Simulation summary

compound; symmetry; system; method; remark; formation enthalpy [eV]
MgPd₅Te; P4/mmm; neutral V_Te center, 28-atom supercell, elemental reference states; mBEEF; doubtful: it includes the strain energy of another functional's geometry; 3.85
Na₂LiIrCl₆; R3; neutral V_Li center, 40-atom supercell, elemental reference states; DFT (r2SCAN); -; 3.81